At the r²SCAN+rVV10 level, PbSe2 (space group I4/mcm, tetragonal) (face: (0 0 1), rich: Se) shows a surface energy of the lowest termination of (001) at the Se-rich limit of 0.45 J/m².